Simulation summary

When In8NAs7 [No. 146] is calculated with r2SCAN, the ρ is 6.222 g/cc, the average nearest-neighbor distance is 2.494 Å, the a-axis lattice constant is 10.31 Å, the unit-cell edge length c is 12.68 Å and the nearest-neighbor distance averaged over In atoms is 2.424 Å. As measured, NaHS (rhombohedral, R-3m) has a density of 1.79 g/cm³. When NaHS [No. 26] is calculated with PBEsol, the ρ is 1.434 g/cc, the average nearest-neighbor distance is 1.836 Å, the a-axis lattice constant is 7.331 Å, the unit-cell edge length b is 4.212 Å, the unit-cell edge length c is 8.410 Å and the average distance from Na to its 8 nearest neighbors is 2.984 Å. When yttrium bismuth telluride (Y4BiTe3) [No. 65] is calculated with r2SCAN, the ρ is 6.583 g/cc, the average nearest-neighbor distance is 3.101 Å, the a-axis lattice constant is 8.775 Å, the unit-cell edge length b is 12.41 Å, the unit-cell edge length c is 4.387 Å and the average distance from Y to its 6 nearest neighbors is 3.103 Å. We ran r2SCAN on IrRuRh4Ni2Al8 [No. 44] and found that its ρ is 8.334 g/cc, its average nearest-neighbor distance is 2.541 Å, its a-axis lattice constant is 5.919 Å, its unit-cell edge length b is 8.360 Å, its unit-cell edge length c is 8.362 Å and its average distance from Ru to its 8 nearest neighbors is 2.545 Å. We ran r2SCAN on Sr4Pd3Au5Sn2Ge6 [No. 42] and found that its ρ is 8.918 g/cc, its average nearest-neighbor distance is 2.730 Å, its a-axis lattice constant is 8.966 Å, its unit-cell edge length b is 8.977 Å, its unit-cell edge length c is 21.54 Å and its average distance from Pd to its 4 nearest neighbors is 2.588 Å. We ran HSE06+D3 on WMoSTeSe2 [Cm] and found that its ρ is 7.825 g/cc, its average nearest-neighbor distance is 2.481 Å, its a-axis lattice constant is 11.36 Å, its unit-cell edge length b is 6.566 Å, its unit-cell edge length c is 7.643 Å and its angle β between the conventional lattice vectors a and c is 117.2 degrees. We ran r2SCAN on magnesium osmium ruthenium oxide (Mg2OsRuO8) [No. 3] (remark: doubtful) and found that its ρ is 6.006 g/cc, its average nearest-neighbor distance is 1.896 Å, its a-axis lattice constant is 4.574 Å, its unit-cell edge length b is 5.614 Å, its unit-cell edge length c is 5.042 Å and its angle β between the conventional lattice vectors a and c is 92.06 degrees. When Ga4Al2As5P [No. 21] is calculated with PBEsol, the ρ is 4.587 g/cc, the average nearest-neighbor distance is 2.419 Å, the a-axis lattice constant is 5.628 Å, the unit-cell edge length b is 16.88 Å, the unit-cell edge length c is 5.628 Å and the average distance from P to its 4 nearest neighbors is 2.379 Å. We ran HSE06+D3 on Sn2PtSe5S [No. 8] and found that its ρ is 6.464 g/cc, its average nearest-neighbor distance is 2.549 Å, its a-axis lattice constant is 13.93 Å, its unit-cell edge length b is 3.742 Å, its unit-cell edge length c is 8.783 Å and its angle β between the conventional lattice vectors a and c is 105.3 degrees. When rhodium indium gallium sulfide (Rh3InGaS2) [No. 166] is calculated with r2SCAN, the ρ is 7.810 g/cc, the average nearest-neighbor distance is 2.394 Å, the a-axis lattice constant is 5.639 Å, the unit-cell edge length c is 12.91 Å, the average distance from In to its 6 nearest neighbors is 2.788 Å and the average distance from Ga to its 6 nearest neighbors is 2.698 Å. When yttrium aluminum indium nitride (Y3AlInN5) [No. 44] is calculated with r2SCAN, the ρ is 6.029 g/cc, the average nearest-neighbor distance is 2.286 Å, the a-axis lattice constant is 3.317 Å, the unit-cell edge length b is 4.780 Å, the unit-cell edge length c is 16.63 Å and the average distance from In to its 6 nearest neighbors is 2.416 Å. When ordered Mg0.375Zn0.5Cd0.125S0.25Se0.25Te0.5 [No. 1] is calculated with HSE06, the ρ is 4.534 g/cc, the average nearest-neighbor distance is 2.507 Å, the a-axis lattice constant is 5.990 Å, the unit-cell edge length b is 5.990 Å, the unit-cell edge length c is 12.04 Å and the average distance from Cd to its 4 nearest neighbors is 2.707 Å. We ran PBEsol on In4AlGaAs4Sb2 [C2/m] and found that its ρ is 6.699 g/cc, its average nearest-neighbor distance is 2.770 Å, its a-axis lattice constant is 21.44 Å, its unit-cell edge length b is 3.937 Å, its unit-cell edge length c is 6.804 Å and its angle β between the conventional lattice vectors a and c is 108.4 degrees. We ran PBEsol on Ni5Pt4 [I4/mmm] and found that its ρ is 15.75 g/cc, its average nearest-neighbor distance is 2.515 Å, its a-axis lattice constant is 7.805 Å, its unit-cell edge length c is 3.717 Å and its average distance from Ni to its 12 nearest neighbors is 2.587 Å. We ran PBEsol on intermetallic Mo2Co5Rh [No. 38] and found that its ρ is 10.55 g/cc, its average nearest-neighbor distance is 2.486 Å, its a-axis lattice constant is 4.083 Å, its unit-cell edge length b is 5.150 Å, its unit-cell edge length c is 8.828 Å and its average distance from Co to its 12 nearest neighbors is 2.536 Å. When Y3GaSe6 [Cmc21] is calculated with HSE06, the ρ is 5.173 g/cc, the average nearest-neighbor distance is 2.609 Å, the a-axis lattice constant is 11.16 Å, the unit-cell edge length b is 13.87 Å, the unit-cell edge length c is 6.722 Å and the nearest-neighbor distance averaged over Se atoms is 2.543 Å. We ran r2SCAN on intermetallic Ti10Mn8FeRu [No. 139] (remark: doubtful) and found that its ρ is 6.498 g/cc, its average nearest-neighbor distance is 2.606 Å, its a-axis lattice constant is 4.263 Å, its unit-cell edge length c is 30.23 Å, its average distance from Fe to its 8 nearest neighbors is 2.612 Å and its average distance from Ru to its 8 nearest neighbors is 2.612 Å. When barium strontium zirconium oxide (BaSr5ZrO8) [No. 71] is calculated with r2SCAN, the ρ is 4.870 g/cc, the average nearest-neighbor distance is 2.363 Å, the a-axis lattice constant is 7.174 Å, the unit-cell edge length b is 7.347 Å, the unit-cell edge length c is 10.28 Å and the average distance from Sr to its 6 nearest neighbors is 2.580 Å. We ran HSE06 on ScCuSeS [No. 8] and found that its ρ is 4.625 g/cc, its average nearest-neighbor distance is 2.399 Å, its a-axis lattice constant is 6.619 Å, its unit-cell edge length b is 11.46 Å, its unit-cell edge length c is 6.237 Å and its angle β between the conventional lattice vectors a and c is 90.10 degrees. We ran r2SCAN on Y5Sc3C2N2S4 [No. 8] and found that its ρ is 4.622 g/cc, its average nearest-neighbor distance is 2.479 Å, its a-axis lattice constant is 12.45 Å, its unit-cell edge length b is 7.132 Å, its unit-cell edge length c is 7.401 Å and its angle β between the conventional lattice vectors a and c is 123.8 degrees. When ordered TlTa0.5Nb0.5OBr4 [No. 1] is calculated with rev-vdW-DF2, the ρ is 5.917 g/cc, the average nearest-neighbor distance is 2.464 Å, the a-axis lattice constant is 6.866 Å, the unit-cell edge length b is 7.845 Å, the unit-cell edge length c is 8.661 Å and the nearest-neighbor distance averaged over Nb atoms is 1.826 Å. We ran r2SCAN on strontium iron cobalt nitride (Sr2FeCoN4) [No. 36] and found that its ρ is 5.157 g/cc, its average nearest-neighbor distance is 1.946 Å, its a-axis lattice constant is 5.532 Å, its unit-cell edge length b is 10.94 Å, its unit-cell edge length c is 7.365 Å and its average distance from Fe to its 4 nearest neighbors is 1.770 Å. When ordered CdS0.5Te0.25Se0.25 [No. 82] is calculated with HSE06, the ρ is 5.227 g/cc, the average nearest-neighbor distance is 2.606 Å, the a-axis lattice constant is 6.122 Å, the unit-cell edge length c is 12.21 Å, the average distance from Se to its 4 nearest neighbors is 2.675 Å and the average distance from Te to its 4 nearest neighbors is 2.804 Å. When Cs2Mg2Zn6As5P [Fmm2] is calculated with r2SCAN, the ρ is 4.858 g/cc, the average nearest-neighbor distance is 2.680 Å, the a-axis lattice constant is 8.351 Å, the unit-cell edge length b is 8.527 Å, the unit-cell edge length c is 21.36 Å and the average distance from As to its 4 nearest neighbors is 2.542 Å.